We ran PBEsol on ReNbTa (I4mm) and found that its smallest principal value of the phonon-limited resistivity tensor at room temperature with spin-orbit coupling (SOC) is 4.02 μΩ-cm, its electrical resistivity anisotropy ratio (max/min) including spin-orbit coupling is 1.65, its electrical resistivity due to phonon scattering at 77 K in the Ziman approximation, with spin-orbit interaction is 0.60 μΩ-cm, its phonon-limited temperature coefficient of resistivity α (300 K, SOC included) is 0.372 % per K, its Drude relaxation time at room temperature with spin-orbit coupling is 28.5 fs and its unscreened plasma energy ħω_p (PBEsol, spin-orbit interaction included) is 6.09 eV.